Ge4C in I-4m2 by PET-OMat-S (machine-learned potential) -> elastic tensor component C44 66.43 GPa, Poisson's ratio (Voigt–Reuss–Hill average) 0.234, Vickers hardness (empirical model) 8.210 GPa, longitudinal sound velocity vl (polycrystalline) 5.369 km s⁻¹, transverse acoustic velocity vT in polycrystalline form 3.165 km s⁻¹, ΘD (elastic) 394.7 K
SrCdSnH2 in P3m1 by DFT-PBEsol -> bulk modulus B 41 GPa